First-principles data

Within r²SCAN, Au2ZnSnSeTe3 (space group Cm) is found to have an enthalpy of formation of -0.2 eV per atom.
PdTeSe (space group Pmn21) was studied in PET-MAD-S 1.6 (machine-learned potential), where its enthalpy of formation equals -0.3 eV per atom.
Within PET-OMat-S (machine-learned potential), CdCuSb2 (space group Amm2, orthorhombic) is found to have an enthalpy of formation of 0.1 eV per atom.
Sc2ZrN2 (space group R-3m, rhombohedral) was studied in LDA (remark: doubtful: it includes the strain energy of another functional's geometry), where its enthalpy of formation equals -1.9 eV per atom.